Calculated properties

| Compound | System | Functional | Remark | Mo 3d5/2 binding energy (referenced to the Fermi level, calibrated to one measured line) [eV] | ΔEB(Mo 3d5/2) relative to the substrate line [eV] |
|---|---|---|---|---|---|
| pristine Mo(110) | surface Mo atom (bonded to 10 Mo, and to C and O of the adsorbate; 0.1 Å above the adsorbate-free surface's top heavy atom; one of 6 alike) beside the adsorbed product of the step W(CO)5* → W(CO)4* + CO* (earlier: W(CO)6 dissociates at its bond to CO), surface coverage 0.89 nm⁻² | PBEsol ΔSCF on r2SCAN+rVV10 geometries | its lab check passed, but had no case like this; the product may have lower forms | 227.79 | -0.10 |